First-principles data

tetragonal Li₃VS₄ (No. 121) | DFT-r2SCAN | ρ_calc 2.02 g/cm3 | E_hull (compound itself excluded from the hull) 17 meV atom⁻¹ | atomization energy per atom 3.90 eV per atom
monoclinic Ca₂Ge₃O₈ (No. 12) | DFT-r2SCAN | ρ_calc 4.66 g/cm3 | E_hull (compound itself excluded from the hull) 15 meV atom⁻¹ | atomization energy per atom 5.30 eV per atom
monoclinic CuBeGaSe₃ (No. 8) | r²SCAN+rVV10 | ρ_calc 5.26 g/cm3 | E_hull (compound itself excluded from the hull) 25 meV atom⁻¹ | atomization energy per atom 3.86 eV per atom
monoclinic CuPdF₄ (No. 14) | DFT-r2SCAN | ρ_calc 5.21 g/cm3 | E_hull (compound itself excluded from the hull) 57 meV atom⁻¹ | atomization energy per atom 3.48 eV per atom
orthorhombic Zn₂VN₃ (No. 36) | DFT-r2SCAN | ρ_calc 5.40 g/cm3 | E_hull (compound itself excluded from the hull) -125 meV atom⁻¹ | atomization energy per atom 4.26 eV per atom
tetragonal ZrFe₄Al₈ (No. 139) | DFT-r2SCAN | ρ_calc 4.81 g/cm3 | E_hull (compound itself excluded from the hull) -30 meV atom⁻¹ | atomization energy per atom 4.46 eV per atom | density of states at the Fermi level 0.42 per eV per atom
hexagonal SrCe₂N₃ (No. 194) | DFT-r2SCAN | ρ_calc 6.67 g/cm3 | E_hull (compound itself excluded from the hull) 13 meV atom⁻¹ | atomization energy per atom 5.50 eV per atom | density of states at the Fermi level 0.76 per eV per atom
rhombohedral Dy₆MoO₁₂ (No. 148) | r²SCAN+rVV10 | ρ_calc 8.29 g/cm3 | E_hull (compound itself excluded from the hull) -6 meV atom⁻¹
MgS (F-43m) | r²SCAN+rVV10 | ρ_calc 2.08 g/cm3 | E_hull (compound itself excluded from the hull) 58 meV atom⁻¹ | atomization energy per atom 4.09 eV per atom [measured: MgS (Fm-3m): density = 2.68 g/cm³ (pycnometry), cohesive energy = 4 eV per atom (from formation heats)]
Ti8Nb (P6/mmm) | DFT-PBEsol | ρ_calc 5.28 g/cm3 | E_hull (compound itself excluded from the hull) 39 meV atom⁻¹ | density of states at the Fermi level 1.16 per eV per atom
orthorhombic Cu₂CdSiTeS₃ (No. 31) | DFT-r2SCAN | ρ_calc 4.84 g/cm3 | E_hull (compound itself excluded from the hull) 64 meV atom⁻¹ | atomization energy per atom 3.58 eV per atom
NaPt4Cd8 (I4/mmm) | DFT-r2SCAN | ρ_calc 10.95 g/cm3 | E_hull (compound itself excluded from the hull) 2 meV atom⁻¹ | atomization energy per atom 2.85 eV per atom | density of states at the Fermi level 0.32 per eV per atom
SrAlGe (P-6m2) | DFT-r2SCAN | ρ_calc 4.07 g/cm3 | E_hull (compound itself excluded from the hull) -2 meV atom⁻¹ | atomization energy per atom 3.65 eV per atom | density of states at the Fermi level 0.39 per eV per atom
double perovskite Sm₂MgTiO₆ | r²SCAN+U | ρ_calc 6.66 g/cm3 | E_hull (compound itself excluded from the hull) -19 meV atom⁻¹
hexagonal LaPd₂Al₃ (No. 191) | DFT-r2SCAN | ρ_calc 6.45 g/cm3 | E_hull (compound itself excluded from the hull) -41 meV atom⁻¹ | atomization energy per atom 4.70 eV per atom | density of states at the Fermi level 0.43 per eV per atom
Tl6WO12 (R-3) | r²SCAN+rVV10 | ρ_calc 10.36 g/cm3 | E_hull (compound itself excluded from the hull) -14 meV atom⁻¹ | atomization energy per atom 4.12 eV per atom